crystal & space group & theory & result \\
\hline
cubic LiSbZn & - & LDA & calculated bandgap energy 0.79 eV \\
B$_{2}$GaP$_{2}$Sb & P3m1, no. 156 & AK13 & m$_{h}$* (harmonic average over directions) 0.254 m_0 \\